InGaZnO₄ (P2/m), W(In)-V(In) associate, Ga and Zn ordered in rows, charge -1, spin 1/2, on the In site with 6 O at a mean 2.19 Å and the In site with 6 O at a mean 2.19 Å, about C1 symmetry, nucleus: Zn with 4 O at 1.96 to 2.03 Å, 3.58 Å from the atom with the most spin / HSE (remark: sensitive to the k-mesh; the isotropic part lacks core polarization) / ⁶⁷Zn HFC tensor eigenvalue of least magnitude 4.73 MHz / ⁶⁷Zn HFC tensor eigenvalue of intermediate magnitude 4.75 MHz / largest-magnitude principal value of the ⁶⁷Zn hyperfine tensor 5.65 MHz
rutile GeO2 (P42/mnm), Zn on Ge's site, charge -1, spin 1/2, about D2h symmetry, nucleus: Zn with 6 O at 1.95 to 2.02 Å, part of the defect and with the most spin / HSE (remark: the isotropic part lacks core polarization) / ⁶⁷Zn HFC tensor eigenvalue of least magnitude -44.9 MHz / ⁶⁷Zn HFC tensor eigenvalue of intermediate magnitude -45.1 MHz / largest-magnitude principal value of the ⁶⁷Zn hyperfine tensor -121 MHz
zincite (ZnO), Rh(Zn) defect, charge +2, spin 1/2, about Cs symmetry, nucleus: Zn with 4 O at 1.94 to 2.06 Å, 3.42 Å from the atom with the most spin, mean of 2 alike / HSE (remark: the isotropic part lacks core polarization) / ⁶⁷Zn HFC tensor eigenvalue of least magnitude 1.89 MHz / ⁶⁷Zn HFC tensor eigenvalue of intermediate magnitude 2.29 MHz / largest-magnitude principal value of the ⁶⁷Zn hyperfine tensor 4.20 MHz